Calculated properties

According to r2SCAN, orthorhombic VWMo$_4$ (Cmmm) has a V 3d contribution to N(E$_F$) in states per eV per V atom of 0.64, a W 5d contribution to N(E$_F$) in states per eV per W atom of 0.29 and a Mo 4d contribution to N(E$_F$) in states per eV per Mo atom of 0.35. At the r2SCAN level, Ti2TaRh3 (P2/m) shows a Ti 3d contribution to N(E$_F$) in states per eV per Ti atom of 1.01, a Ta 5d contribution to N(E$_F$) in states per eV per Ta atom of 1.32 and a Rh 4d contribution to N(E$_F$) in states per eV per Rh atom of 0.44. At the r2SCAN level, tetragonal TiNi$_{14}$Cu (P4/mmm) shows a Ti 3d contribution to N(E$_F$) in states per eV per Ti atom of 0.50, a Ni 3d contribution to N(E$_F$) in states per eV per Ni atom of 1.12 and a Cu 3d contribution to N(E$_F$) in states per eV per Cu atom of 0.27. At the r2SCAN level, monoclinic Ho$_2$Co$_3$Si$_5$ (C2/c) shows a Ho 5d contribution to N(E$_F$) in states per eV per Ho atom of 0.36, a Co 3d contribution to N(E$_F$) in states per eV per Co atom of 0.63 and a Si 3p contribution to N(E$_F$) in states per eV per Si atom of 0.17. According to r2SCAN, rhombohedral Li$_3$Mn$_3$VS$_8$ (R$\bar{3}$m) has a Mn 3d contribution to N(E$_F$) in states per eV per Mn atom of 0.34, a V 3d contribution to N(E$_F$) in states per eV per V atom of 2.77 and a S 3p contribution to N(E$_F$) in states per eV per S atom of 0.32. According to r2SCAN, PuU2Ca3N6 (C2/m, monoclinic) has a Ca 3d contribution to N(E$_F$) in states per eV per Ca atom of 0.14, a U 6d contribution to N(E$_F$) in states per eV per U atom of 0.16, a U 5f contribution to N(E$_F$) in states per eV per U atom of 1.13, a Pu 6d contribution to N(E$_F$) in states per eV per Pu atom of 0.19, a Pu 5f contribution to N(E$_F$) in states per eV per Pu atom of 0.98 and a N 2p contribution to N(E$_F$) in states per eV per N atom of 0.017. At the r2SCAN level, tetragonal Ca$_2$InSn (P4/mmm) shows a Ca 3d contribution to N(E$_F$) in states per eV per Ca atom of 0.22, an In 5s contribution to N(E$_F$) in states per eV per In atom of 0.076, an In 5p contribution to N(E$_F$) in states per eV per In atom of 0.42, a Sn 5s contribution to N(E$_F$) in states per eV per Sn atom of 0.033 and a Sn 5p contribution to N(E$_F$) in states per eV per Sn atom of 0.22. According to r2SCAN, Pd4PtBi2 (C2/m) has a Pd 4d contribution to N(E$_F$) in states per eV per Pd atom of 0.28, a Pt 5d contribution to N(E$_F$) in states per eV per Pt atom of 0.34, a Bi 6s contribution to N(E$_F$) in states per eV per Bi atom of 0.069 and a Bi 6p contribution to N(E$_F$) in states per eV per Bi atom of 0.39. At the r2SCAN level, hexagonal Hf$_3$O (P6$_3$22) shows a Hf 5d contribution to N(E$_F$) in states per eV per Hf atom of 0.65 and an O 2p contribution to N(E$_F$) in states per eV per O atom of 0.038. At the r2SCAN level, tetragonal Ag$_4$ZnAl$_3$ (I4/mmm) shows an Ag 4d contribution to N(E$_F$) in states per eV per Ag atom of 0.067, a Zn 3d contribution to N(E$_F$) in states per eV per Zn atom of 0.008 and an Al 3p contribution to N(E$_F$) in states per eV per Al atom of 0.32. According to r2SCAN, MnFe2 (I41/amd) has a Mn 3d contribution to N(E$_F$) in states per eV per Mn atom of 0.20 and a Fe 3d contribution to N(E$_F$) in states per eV per Fe atom of 0.31. At the r2SCAN level, monoclinic Mg$_4$Au$_2$In$_5$ (P2/m) shows an Au 5d contribution to N(E$_F$) in states per eV per Au atom of 0.046, an In 5s contribution to N(E$_F$) in states per eV per In atom of 0.096 and an In 5p contribution to N(E$_F$) in states per eV per In atom of 0.39. At the r2SCAN+rVV10 level, orthorhombic La$_2$FeC (Immm) shows a La 5d contribution to N(E$_F$) in states per eV per La atom of 0.59, a La 4f contribution to N(E$_F$) in states per eV per La atom of 0.056, a Fe 3d contribution to N(E$_F$) in states per eV per Fe atom of 0.35 and a C 2p contribution to N(E$_F$) in states per eV per C atom of 0.15. According to r2SCAN+rVV10, La5YSe6 (C2/m) has a La 5d contribution to N(E$_F$) in states per eV per La atom of 0.90, a La 4f contribution to N(E$_F$) in states per eV per La atom of 0.23, an Y 4d contribution to N(E$_F$) in states per eV per Y atom of 0.82 and a Se 4p contribution to N(E$_F$) in states per eV per Se atom of 0.072. According to r2SCAN, YTi2Pt9 (P4/mmm) has an Y 4d contribution to N(E$_F$) in states per eV per Y atom of 0.042, a Ti 3d contribution to N(E$_F$) in states per eV per Ti atom of 0.13 and a Pt 5d contribution to N(E$_F$) in states per eV per Pt atom of 0.37. According to r2SCAN, cubic ScNbCoRu (F$\bar{4}$3m) has a Sc 3d contribution to N(E$_F$) in states per eV per Sc atom of 0.21, a Nb 4d contribution to N(E$_F$) in states per eV per Nb atom of 0.65, a Co 3d contribution to N(E$_F$) in states per eV per Co atom of 0.21 and a Ru 4d contribution to N(E$_F$) in states per eV per Ru atom of 0.17. At the r2SCAN level, Zr3Cu9Al2 (Immm) shows a Zr 4d contribution to N(E$_F$) in states per eV per Zr atom of 1.54, a Cu 3d contribution to N(E$_F$) in states per eV per Cu atom of 0.14 and an Al 3p contribution to N(E$_F$) in states per eV per Al atom of 0.50. According to r2SCAN, orthorhombic LaNiRu (Imma) has a La 5d contribution to N(E$_F$) in states per eV per La atom of 0.34, a La 4f contribution to N(E$_F$) in states per eV per La atom of 0.058, a Ni 3d contribution to N(E$_F$) in states per eV per Ni atom of 0.64 and a Ru 4d contribution to N(E$_F$) in states per eV per Ru atom of 0.85. At the r2SCAN level, tetragonal CrFe$_2$AlC (P4/mmm) shows a Cr 3d contribution to N(E$_F$) in states per eV per Cr atom of 0.85, a Fe 3d contribution to N(E$_F$) in states per eV per Fe atom of 0.68, an Al 3p contribution to N(E$_F$) in states per eV per Al atom of 0.076 and a C 2p contribution to N(E$_F$) in states per eV per C atom of 0.047. At the r2SCAN level, hexagonal Hf$_7$Co$_3$ (P6$_3$mc) shows a Hf 5d contribution to N(E$_F$) in states per eV per Hf atom of 0.85 and a Co 3d contribution to N(E$_F$) in states per eV per Co atom of 0.58. At the r2SCAN level, monoclinic Ni$_5$Pt$_7$ (C2) shows a Ni 3d contribution to N(E$_F$) in states per eV per Ni atom of 1.25 and a Pt 5d contribution to N(E$_F$) in states per eV per Pt atom of 0.78. At the r2SCAN level, orthorhombic BaAgGa$_2$Si (Imm2) shows a Ba 5d contribution to N(E$_F$) in states per eV per Ba atom of 0.32, an Ag 4d contribution to N(E$_F$) in states per eV per Ag atom of 0.063, a Ga 4s contribution to N(E$_F$) in states per eV per Ga atom of 0.044, a Ga 4p contribution to N(E$_F$) in states per eV per Ga atom of 0.28 and a Si 3p contribution to N(E$_F$) in states per eV per Si atom of 0.28. According to r2SCAN, orthorhombic HfTi$_5$In$_6$ (Immm) has a Hf 5d contribution to N(E$_F$) in states per eV per Hf atom of 0.57, a Ti 3d contribution to N(E$_F$) in states per eV per Ti atom of 0.70, an In 5s contribution to N(E$_F$) in states per eV per In atom of 0.009 and an In 5p contribution to N(E$_F$) in states per eV per In atom of 0.13. At the r2SCAN level, La3PtGa10 (Pmmm) shows a La 5d contribution to N(E$_F$) in states per eV per La atom of 0.53, a La 4f contribution to N(E$_F$) in states per eV per La atom of 0.080, a Pt 5d contribution to N(E$_F$) in states per eV per Pt atom of 0.084, a Ga 4s contribution to N(E$_F$) in states per eV per Ga atom of 0.031 and a Ga 4p contribution to N(E$_F$) in states per eV per Ga atom of 0.18. At the r2SCAN level, hexagonal La$_6$RuSn$_2$ (P$\bar{6}$2m) shows a La 5d contribution to N(E$_F$) in states per eV per La atom of 1.15, a La 4f contribution to N(E$_F$) in states per eV per La atom of 0.12, a Ru 4d contribution to N(E$_F$) in states per eV per Ru atom of 0.73, a Sn 5s contribution to N(E$_F$) in states per eV per Sn atom of 0.024 and a Sn 5p contribution to N(E$_F$) in states per eV per Sn atom of 0.22. At the r2SCAN level, Sc6AgC3 (P21/m) shows a Sc 3d contribution to N(E$_F$) in states per eV per Sc atom of 0.80, an Ag 4d contribution to N(E$_F$) in states per eV per Ag atom of 0.049 and a C 2p contribution to N(E$_F$) in states per eV per C atom of 0.081. At the r2SCAN level, orthorhombic LaYCu$_3$ (Cmcm) shows a La 5d contribution to N(E$_F$) in states per eV per La atom of 1.06, a La 4f contribution to N(E$_F$) in states per eV per La atom of 0.11, an Y 4d contribution to N(E$_F$) in states per eV per Y atom of 1.22 and a Cu 3d contribution to N(E$_F$) in states per eV per Cu atom of 0.069. At the r2SCAN level, orthorhombic Sr$_3$Al$_2$Ge$_3$ (Cmcm) shows a Sr 4d contribution to N(E$_F$) in states per eV per Sr atom of 0.086, an Al 3p contribution to N(E$_F$) in states per eV per Al atom of 0.030, a Ge 4s contribution to N(E$_F$) in states per eV per Ge atom of 0.005 and a Ge 4p contribution to N(E$_F$) in states per eV per Ge atom of 0.095. At the r2SCAN level, monoclinic Sc$_6$CP$_2$ (P2$_1$/c) shows a Sc 3d contribution to N(E$_F$) in states per eV per Sc atom of 0.67, a C 2p contribution to N(E$_F$) in states per eV per C atom of 0.076 and a P 3p contribution to N(E$_F$) in states per eV per P atom of 0.047. At the r2SCAN level, monoclinic Mn$_5$Ga$_6$ (C2/m) shows a Mn 3d contribution to N(E$_F$) in states per eV per Mn atom of 0.63, a Ga 4s contribution to N(E$_F$) in states per eV per Ga atom of 0.022 and a Ga 4p contribution to N(E$_F$) in states per eV per Ga atom of 0.27. According to r2SCAN, Cu2HfSi (Cmcm) has a Cu 3d contribution to N(E$_F$) in states per eV per Cu atom of 0.081, a Hf 5d contribution to N(E$_F$) in states per eV per Hf atom of 0.72 and a Si 3p contribution to N(E$_F$) in states per eV per Si atom of 0.11. According to r2SCAN, cubic LiNiCr$_4$Se$_8$ (F$\bar{4}$3m) has a Ni 3d contribution to N(E$_F$) in states per eV per Ni atom of 1.53, a Cr 3d contribution to N(E$_F$) in states per eV per Cr atom of 0.13 and a Se 4p contribution to N(E$_F$) in states per eV per Se atom of 0.15.